BaSrLi2Bi2Te6 in Pm by LAK (remark: doubtful: it includes the strain energy of another functional's geometry) → mixing enthalpy with respect to P21/m BaLiBiTe3 and P21/m SrLiBiTe3 2.983 meV per atom